First-principles data

| Crystal | Symmetry | Case | Method | Ionization potential (IP) [eV] | observed |
|---|---|---|---|---|---|
| zinc-blende BeO(110) surface | - | - | r²SCAN | 7.55 | - |
| Rb8Ta6O19(101) surface | I4/m, tetragonal | - | r²SCAN | 4.45 | - |
| Sc2O2S | P-3m1 | (01-11) surface | r²SCAN | 5.51 | - |
| Zn2GaO2N(010) surface | Cmc21, orthorhombic | - | r²SCAN | 5.83 | - |
| CaSiN2(110) surface | I-42d, tetragonal | - | r²SCAN | 4.56 | - |
| BiTeF(10-11) surface | R-3m, rhombohedral | - | r²SCAN | 5.17 | - |
| ordered MgSn0.5Ge0.5N2(010) surface | Pmn21, orthorhombic | - | r²SCAN | 4.86 | - |
| wurtzite AlSb(10-10) surface | - | - | r2SCAN+rVV10 | 5.05 | AlSb (phase not stated): ionisation energy 5.22 eV (photothreshold) |
| VReN4H4(100) surface | Pmma, orthorhombic | - | r2SCAN+rVV10 | 2.63 | - |
| ordered CdSe1.5S0.5(001) surface | P21, monoclinic | - | r2SCAN+rVV10 | 5.15 | - |
| Ag2GaVO2(AsO4)2(100) surface | Pna21, orthorhombic | - | r2SCAN+rVV10 | 6.74 | - |
| NbOCl2(100) surface | C2, monoclinic | - | r2SCAN+rVV10 | 6.28 | - |
| Cs2Te | Pnma | (001) surface | r2SCAN+rVV10 | 3.01 | Cs2Te (Pnma): ionisation energy 3.5 eV (photoemission threshold) |
| MoTe2(0001) surface | P63/mmc, hexagonal | - | r2SCAN+rVV10 | 5.05 | ionisation energy 4.9 eV ((0001) face, photoemission) |
| YSb | P-6m2 | (11-22) surface | r²SCAN | 4.32 | - |
| ordered Ga1.25Al1.75O4(0001) surface | P63/mmc, hexagonal | - | r²SCAN | 4.93 | - |
| Li3MgGeP3(010) surface | Cm, monoclinic | - | r²SCAN | 4.91 | - |
| MoTe3O9 | P31c | (10-10) surface | r2SCAN+rVV10 | 6.70 | - |
| YBiZrO4Se | R3m | (11-20) surface | r2SCAN+rVV10 | 5.24 | - |
| ordered In0.2Al0.8As(102) surface | P21, monoclinic | - | r2SCAN+rVV10 | 5.52 | - |
| Ca3(AsO4)2(010) surface | P21/c, monoclinic | - | r²SCAN | 7.28 | - |
| anti-B-sesquioxide-type Mg3N2(20-1) surface | - | - | r²SCAN | 3.08 | - |
| ZnInPTe | R3m | (11-20) surface | r²SCAN | 5.40 | - |
| HfSnO4(11-1) surface | P2/c, monoclinic | - | r²SCAN | 7.20 | - |